According to rev-vdW-DF2//r²SCAN+rVV10, MoCl5 adsorbed on a full inhibitor layer of butyl(dimethylamino)dimethylsilane (bound by SiMe2(nBu)(NMe2) + H* → SiC6H15* + C2H7N; 2.1 per nm²) on amorphous SiO2 with 4.1×10¹⁴ OH/cm² (1.45 nm² supercell) (remark: not checked against measurements; one patch of a glass that a learned potential made; the slab has a lower form) has an adsorption energy of the intact molecule, negative when bound of -0.61 eV.